DFT results

Compound & Space group & Case & Theory & Result \\
\hline
Ta$_{2}$Nb$_{3}$W & R-3m, No. 166 & - & HSE06 & lowest optical-branch frequency at the BZ center (negative for an imaginary mode) 121.8 cm⁻¹ \\
Li$_{2}$BaHfO$_{4}$ & I-42m, No. 121 & - & PBEsol & lowest optical-branch frequency at the BZ center (negative for an imaginary mode) 128.2 cm⁻¹; relative permittivity ε$_{r}$ (electronic contribution, averaged over directions) 3.715; static refractive index n(0) averaged over directions 1.927; birefringence Δn (n$_{e}$ − n$_{o}$) 0.046 \\
FeCo4Pd & P3m1 & on the lattice of FeCo4Ni & r²SCAN & lowest optical-branch frequency at the BZ center (negative for an imaginary mode) -92.69 cm⁻¹ \\
ScZrNi$_{4}$Al$_{2}$ & P-6m2, No. 187 & - & HSE06 & lowest optical-branch frequency at the BZ center (negative for an imaginary mode) 111.0 cm⁻¹ \\
HfSi3C4 & R3m & - & PET-OMAD-S (machine-learned potential) & lowest optical-branch frequency at the BZ center (negative for an imaginary mode) 65.86 cm⁻¹ \\
InSe & I4/mmm, No. 139 & - & PBEsol & lowest optical-branch frequency at the BZ center (negative for an imaginary mode) 51.62 cm⁻¹ \\
Al$_{3}$B$_{2}$As$_{5}$ & Imm2, No. 44 & +1.5% equibiaxial strain in (100) & HSE06 & lowest optical-branch frequency at the BZ center (negative for an imaginary mode) 83.00 cm⁻¹ \\
SrZrP$_{2}$O$_{8}$ & C2/m, No. 12 & - & PBEsol & lowest optical-branch frequency at the BZ center (negative for an imaginary mode) -41.45 cm⁻¹; relative permittivity ε$_{r}$ (electronic contribution, averaged over directions) 3.111; static refractive index n(0) averaged over directions 1.764 \\